Zn6CAs2 (space group P-31m), at 10 GPa; vdW-DF-cx; computed energy gap: 0.0 eV
Ta5Fe (space group Cmmm), spins ferromagnetic; r2SCAN; density of electronic states g(E) within roughly 0.4 eV on either side of the Fermi level: 0.987 states/eV per atom; spin polarization P close to the Fermi level: 6.46 %; maximum spin magnetic moment on a single atom: 1.692 μ_B
Ni2InBi (space group P4mm); optPBE-vdW; density of electronic states g(E) within roughly 0.2 eV on either side of the Fermi level: 0.499 states/eV per atom; average band velocity magnitude at E_F: 4.709 10⁵ m/s
C5H13N3O3 (space group P-1), -2% equibiaxial strain in (001); rev-vdW-DF2 (remark: doubtful); conduction-band effective mass: 6.74 m_e
CuSn (space group I4/mmm); PBEsol; density of electronic states g(E) within roughly 0.2 eV on either side of the Fermi level: 0.351 states/eV per atom; average band velocity magnitude at E_F: 10.23 10⁵ m/s
PtPd6Cu (space group P4/mmm), with the lattice vectors of PtPd6Au; OFR2; density of electronic states g(E) within roughly 0.2 eV on either side of the Fermi level: 1.821 states/eV per atom
Lu2Ni4InSi3 (space group P-4m2); LAK (remark: doubtful: it includes the strain energy of another functional's geometry); E_f: -0.5 eV/atom
CaCrCoC2 (space group I-4m2); LDA; cell volume per atom: 12 Å^3/atom